{"compound": "rhombohedral YC₆", "space_group": "R3̄m", "method": "vdW-DF3-opt1", "electronic density of states near the Fermi level (within about 0.2 eV) [states/eV per atom]": 0.227}
{"compound": "orthorhombic BaGa", "space_group": "Imma", "method": "LDA", "electronic density of states near the Fermi level (within about 0.2 eV) [states/eV per atom]": 0.665, "mean magnitude of the group velocity on the Fermi surface [10⁵ m/s]": 4.092}
{"compound": "tetragonal HfMnAu₄", "space_group": "P4/mmm", "method": "HSE12s", "electronic density of states near the Fermi level (within about 0.2 eV) [states/eV per atom]": 0.273, "degree of spin polarisation around EF [%]": 13.47, "arithmetic mean of the Voigt and Reuss shear moduli [GPa]": 43.21, "E_Hill [GPa]": 117.3, "single-crystal elastic constant C11 [GPa]": 158.0, "single-crystal elastic constant C12 [GPa]": 141.2}
{"compound": "tetragonal Ta₂VMo₃", "space_group": "P4/mmm", "system": "using the Ta₂NbMo₃ cell parameters", "method": "LDA+SOC", "electronic density of states near the Fermi level (within about 0.2 eV) [states/eV per atom]": 0.744}
{"compound": "rhombohedral B₅P₃BiSb", "space_group": "R3m", "method": "r2SCAN", "electronic density of states near the Fermi level (within about 0.2 eV) [states/eV per atom]": 0.068}
{"compound": "monoclinic Au₂AgNiIn₂", "space_group": "C2", "system": "+1% equibiaxial strain in (010)", "method": "r2SCAN+SOC", "electronic density of states near the Fermi level (within about 0.2 eV) [states/eV per atom]": 0.409}
{"compound": "PtIn", "space_group": "P63/mmc", "method": "r2SCAN", "electronic density of states near the Fermi level (within about 0.2 eV) [states/eV per atom]": 0.313, "mean magnitude of the group velocity on the Fermi surface [10⁵ m/s]": 9.177, "unscreened plasma energy averaged over polarisation directions [eV]": 6.729, "free-carrier plasma energy in the ab plane [eV]": 7.370, "ωp ∥ c [eV]": 5.218, "direction-averaged ρλ [10⁻¹⁶ Ω m²]": 12.54}
{"compound": "orthorhombic Sr₂IrPtIn₄", "space_group": "Amm2", "method": "r2SCAN+rVV10", "electronic density of states near the Fermi level (within about 0.2 eV) [states/eV per atom]": 0.411}
{"compound": "ZrVLi", "space_group": "P4/nmm", "system": "at 2.5 GPa", "method": "SG4", "electronic density of states near the Fermi level (within about 0.2 eV) [states/eV per atom]": 0.843}
{"compound": "cubic CdY₃C", "space_group": "Pm3̄m", "method": "r2SCAN-L", "remark": "doubtful: the average over energy may be far from the value at the Fermi level itself, and can even change the other way", "electronic density of states near the Fermi level (within about 0.2 eV) [states/eV per atom]": 1.353}
{"compound": "Ta3Nb3Pt2", "space_group": "R32", "method": "PBEsol", "remark": "doubtful: the average over energy may be far from the value at the Fermi level itself, and can even change the other way", "electronic density of states near the Fermi level (within about 0.2 eV) [states/eV per atom]": 1.177}
{"compound": "cubic Cr₇Ge", "space_group": "Pm3̄", "system": "+1% equibiaxial strain in (001)", "method": "LDA", "electronic density of states near the Fermi level (within about 0.2 eV) [states/eV per atom]": 0.960}
{"compound": "tetragonal Mg₃SnS₄", "space_group": "P4/mmm", "system": "[100]–[001] shear strain: +5.4%", "method": "r2SCAN", "electronic density of states near the Fermi level (within about 0.2 eV) [states/eV per atom]": 0.018, "energy difference ΔE with respect to the unstrained lattice [meV atom⁻¹]": 6.850, "shear component of the stress tensor [GPa]": 2.067}
{"compound": "cubic TiTaNbIr", "space_group": "F4̄3m", "system": "-1% equibiaxial strain in (001)", "method": "MS1", "electronic density of states near the Fermi level (within about 0.2 eV) [states/eV per atom]": 0.730, "mean magnitude of the group velocity on the Fermi surface [10⁵ m/s]": 3.714, "energy difference ΔE with respect to the unstrained lattice [meV atom⁻¹]": 4.024, "average in-plane normal stress (+ tensile, − compressive) [GPa]": -3.845}
{"compound": "cubic V₆In₂N", "space_group": "Fm3̄m", "method": "LDA", "electronic density of states near the Fermi level (within about 0.2 eV) [states/eV per atom]": 0.969}
{"compound": "tetragonal ordered Hf₀.₅Zr₀.₅TaGe", "space_group": "I4mm", "system": "uniaxial strain ε = -0.5% along [110]", "method": "PBEsol", "electronic density of states near the Fermi level (within about 0.2 eV) [states/eV per atom]": 0.457, "energy difference ΔE with respect to the unstrained lattice [meV atom⁻¹]": 0.440, "uniaxial stress (tension positive) [GPa]": -1.705}
{"compound": "trigonal RbNaZnF₆", "space_group": "P312", "system": "using the RbNaHgF₆ cell parameters", "method": "optPBE-vdW", "remark": "doubtful: a missing or small moment may come from starting with too little spin, or none", "electronic density of states near the Fermi level (within about 0.2 eV) [states/eV per atom]": 2.370}
{"compound": "trigonal Ga₃AlN₃As", "space_group": "P3m1", "method": "PBEsol", "electronic density of states near the Fermi level (within about 0.2 eV) [states/eV per atom]": 0.158}
{"compound": "tetragonal MgCu₂VTe₄", "space_group": "I4̄2m", "method": "r2SCAN", "electronic density of states near the Fermi level (within about 0.2 eV) [states/eV per atom]": 0.512, "degree of spin polarisation around EF [%]": 73.01, "max. atomic spin moment ms [μ_B]": 1.783}
{"compound": "CePdAs", "space_group": "P63/mmc", "method": "PBEsol+SOC", "electronic density of states near the Fermi level (within about 0.2 eV) [states/eV per atom]": 2.958, "max. atomic spin moment ms [μ_B]": 0.761, "highest atom-resolved orbital moment mL in absolute value [μ_B]": 0.601}
{"compound": "hexagonal FeGa₂Si", "space_group": "P6₃/mmc", "system": "-3.6% equibiaxial strain in (0001)", "method": "HSE06", "electronic density of states near the Fermi level (within about 0.2 eV) [states/eV per atom]": 0.277, "energy difference ΔE with respect to the unstrained lattice [meV atom⁻¹]": 48.38, "average in-plane normal stress (+ tensile, − compressive) [GPa]": -17.51}
{"compound": "tetragonal Sc₂RuAl", "space_group": "P4/mmm", "system": "P = 1.5 GPa", "method": "MS-B86bl", "electronic density of states near the Fermi level (within about 0.2 eV) [states/eV per atom]": 0.411, "mean magnitude of the group velocity on the Fermi surface [10⁵ m/s]": 5.017}
{"compound": "tetragonal CeCoGe₃", "space_group": "I4mm", "method": "PBEsol", "electronic density of states near the Fermi level (within about 0.2 eV) [states/eV per atom]": 1.289}
{"compound": "Zr2TaC3", "space_group": "P-3m1", "method": "WC", "electronic density of states near the Fermi level (within about 0.2 eV) [states/eV per atom]": 0.254}